Computed values

Q: What does GGA-PBEsol give for HfLa2SrO6 (R-3, no. 148)?
A: The elastic constant C13 is 39.96 GPa, the elastic constant C33 is 143.1 GPa, the elastic constant C44 is 43.59 GPa, the Poisson's ratio (Hill average) is 0.275, the longitudinal speed of sound in a polycrystal is 4.988 km/s and the transverse speed of sound in a polycrystal is 2.779 km/s.

Q: What does LDA give for Fe2CoPdNi4 (P4/mmm)?
A: The elastic constant C13 is 196.6 GPa, the elastic constant C33 is 340.7 GPa, the elastic constant C44 is 152.9 GPa, the largest spin moment on one atom is 2.906 μB, the magnetocrystalline anisotropy (positive for an easy axis) is 0.011 meV/atom and the magnetocrystalline anisotropy per volume (positive for an easy axis) is 0.156 MJ/m³.

Task: estimate the GGA-PBEsol result for Ca3SO6 (R-3) (on the lattice of Ca3SeO6).
Answer: elastic constant C13 39.44 GPa, elastic constant C33 203.6 GPa, elastic constant C44 41.29 GPa, Poisson's ratio (Hill average) 0.265, longitudinal speed of sound in a polycrystal 6.604 km/s and transverse speed of sound in a polycrystal 3.736 km/s

Q: What does GGA-PBEsol give for Sn4AgCo15 (P4/mmm, no. 123)?
A: The elastic constant C13 is 167.8 GPa, the elastic constant C33 is 252.2 GPa, the elastic constant C44 is 100.4 GPa, the largest spin moment on one atom is 1.753 μB, the Poisson's ratio (Hill average) is 0.339 and the longitudinal speed of sound in a polycrystal is 5.436 km/s.

Task: estimate the GGA-PBEsol result for Al5NiTaTi (P4/mmm, no. 123).
Answer: elastic constant C13 76.49 GPa, elastic constant C33 224.1 GPa, elastic constant C44 87.13 GPa, largest spin moment on one atom 0.375 μB, Poisson's ratio (Hill average) 0.257 and longitudinal speed of sound in a polycrystal 6.334 km/s

Task: estimate the HSE result for ZnCdSr2O2Se2 (P3m1, no. 156) (same cell size and shape as Sr2CdZnO2S2).
Answer: elastic constant C13 59.52 GPa, elastic constant C33 100.0 GPa, elastic constant C44 33.79 GPa, Poisson's ratio (Hill average) 0.334, longitudinal speed of sound in a polycrystal 4.667 km/s and transverse speed of sound in a polycrystal 2.330 km/s

Task: estimate the r²SCAN result for Cu2BeI4 (I-42m, no. 121).
Answer: elastic constant C13 23.69 GPa, elastic constant C33 42.47 GPa, elastic constant C44 22.05 GPa, Poisson's ratio (Hill average) 0.272, longitudinal speed of sound in a polycrystal 3.014 km/s and transverse speed of sound in a polycrystal 1.688 km/s

Task: estimate the LDA result for GaIn4P5 (I-4, no. 82).
Answer: elastic constant C13 58.08 GPa, elastic constant C33 108.0 GPa, elastic constant C44 49.52 GPa, Poisson's ratio (Hill average) 0.284, Vickers hardness (empirical estimate) 5.684 GPa and longitudinal speed of sound in a polycrystal 5.111 km/s

Task: estimate the r²SCAN result for Ba3EuTi4O10 (I4/mmm).
Answer: elastic constant C13 72.88 GPa, elastic constant C33 165.1 GPa, elastic constant C44 73.17 GPa, largest spin moment on one atom 6.795 μB, Poisson's ratio (Hill average) 0.248 and longitudinal speed of sound in a polycrystal 6.325 km/s

Task: estimate the GGA-PBEsol result for CuNi5 (P-6m2, no. 187).
Answer: elastic constant C13 130.9 GPa, elastic constant C33 384.7 GPa, elastic constant C44 62.48 GPa, largest spin moment on one atom 0.672 μB, Poisson's ratio (Hill average) 0.326 and longitudinal speed of sound in a polycrystal 5.938 km/s

Q: What does GGA-PBEsol give for MnIrCoAl (P4/nmm)?
A: The elastic constant C13 is 181.9 GPa, the elastic constant C33 is 305.3 GPa, the elastic constant C44 is 136.1 GPa, the largest spin moment on one atom is 2.994 μB, the orbital moment of the most magnetic element is 0.048 μB and the Poisson's ratio (Hill average) is 0.310.

Q: What does r²SCAN give for Ag2FeCuP2O8 (P-4) (on the lattice of Ag2FeCuAs2O8)?
A: The elastic constant C13 is 35.73 GPa, the elastic constant C33 is 34.41 GPa, the elastic constant C44 is 24.47 GPa, the largest spin moment on one atom is 3.655 μB, the Poisson's ratio (Hill average) is 0.278 and the longitudinal speed of sound in a polycrystal is 4.244 km/s.